DFT results

Crystal, Symmetry, Case, Theory, Result
LaTiNO2, I212121, +2% biaxial strain in the (001) plane, DFT (r2SCAN), longest N–neighbour distance in the first coordination sphere 1.959 Å; strain component in the direction normal to (001) -1.288 %
BaAgNaSe2, Cmme, on the lattice of BaAgCuSe2, hybrid DFT (HSE06), average nearest-neighbor distance ⟨d_NN⟩ 2.696 Å; average nearest-neighbor distance at the 2-coordinate Na site 2.520 Å